First-principles data

Q: What does SevenNet-0 (machine-learned potential) give for Pb4C3Ge (P3m1) (remark: doubtful: it includes the strain energy of another functional's geometry)?
A: The energy of formation is 1.3 eV/atom.

Task: estimate the PET-OMAD-S (machine-learned potential) result for IrSi (Pm-3m).
Answer: energy relative to the Pnma structure 362.9 meV/atom

Q: What does LDA give for HfGeTiO6 (P3m1) (fixed HfZrTiO6 cell)?
A: The mean distance to the nearest neighbour is 2.030 Å and the mean distance from the Ge site to its 8 nearest neighbours is 2.088 Å.

Q: What does r²SCAN give for TiMo2 (I4/mmm)?
A: The density of states within about 0.2 eV of the Fermi level is 0.781 states/eV per atom.